According to DFT (r2SCAN), LaNi3Zn2(110) surface (Cmcm) (d_slab = 12.2 Å) has a density of states within about 0.2 eV of the Fermi level of 0.642 states/eV per atom.
According to HISS, Zr substituting for Ti in a sheet of TiCl2 (1 in 12) has a calculated widest gap near the Fermi level of 1.485 eV and a calculated gap between filled and empty levels of 1.485 eV.
According to DFT (r2SCAN), CaO5V2 (P21/m) has a calculated gap between filled and empty levels of 1.160 eV.
According to DFT-PBEsol, Nb3Zn (Pm-3n) has a density of states within about 0.4 eV of the Fermi level of 1.248 states/eV per atom.
At the hybrid DFT (HSE06) level, InGaTe3 (C2) shows a lattice constant a of 13.70 Å, a lattice constant b of 6.262 Å, a lattice constant c of 8.607 Å, a density of 5.375 g/cm³, a mean distance to the nearest neighbour of 2.639 Å and a β of the conventional cell of 108.3 °.
At the OFR2 level, Nb2F5 (Im-3m) (remark: doubtful: the average over energy may be far from the value at the Fermi level itself, and can even change the other way) shows a density of states within about 0.4 eV of the Fermi level of 0.134 states/eV per atom.
According to DFT (r2SCAN), PSr2(11-20) surface (R-3m) (d_slab = 8.9 Å) has a surface energy of 0.61 J/m².
According to DFT (r2SCAN), IrSi3Th(100) surface (I4mm) (d_slab = 8.5 Å) has a surface energy of 1.36 J/m².